{"formula": "Ga3Cm(BO3)4", "sg": "R32", "xc": "r2SCAN", "other spins edge below the valence band top [eV]": 0.23, "other spins edge above the conduction band bottom [eV]": 0.68}
{"formula": "SrNbGe3", "sg": "P6_3/mmc", "xc": "r2SCAN", "interband ε2 (3 eV)": 16, "interband ε2 (5 eV)": 8.0}